1. tetragonal CaTiO3 in I4/mcm, -2.25% uniaxial strain along [001], other dimensions held: SCAN hole conductivity effective mass (directional harmonic mean) 1.905 m0, energy difference ΔE with respect to the unstrained lattice 8.683 meV/atom, σ (uniaxial, tension positive) -10.32 GPa
2. CsBaI3 in Cmcm: DFT-r2SCAN hole conductivity effective mass (directional harmonic mean) 1.380 m0